DFT results

Ti3W6Al2Ta (space group Imm2, #44) was studied in GGA-PBEsol, where its heat of formation equals -0.1 eV/atom.

cadmium gallium selenide (space group P-42m, #111) was studied in r2SCAN+D3(BJ), where its heat of formation equals -0.7 eV/atom.

Cu5AuGa2 (space group I4/mmm) was studied in GGA-PBEsol, where its heat of formation equals -0.1 eV/atom.

ordered Ba0.5Sr0.5CaLa2O5 (space group I422, #97) was studied in r2SCAN+D3(BJ)-ATM, where its heat of formation equals -3.3 eV/atom.

Within r2SCAN+rVV10+SOC, wurtzite-stannite copper zinc silicon selenide (remark: doubtful: it includes the strain energy of another functional's geometry) is found to have a heat of formation of -0.5 eV/atom.

Within r2SCAN-L, AlB3P2Bi2 (space group Cmm2, #35) is found to have a heat of formation of 0.4 eV/atom.

Within rVV10, Sn2Pb3SeTe4 (space group R3m) is found to have a heat of formation of -0.4 eV/atom.

InBaSr2 (space group P4mm, #99) was studied in GGA-PBEsol, where its heat of formation equals -0.2 eV/atom.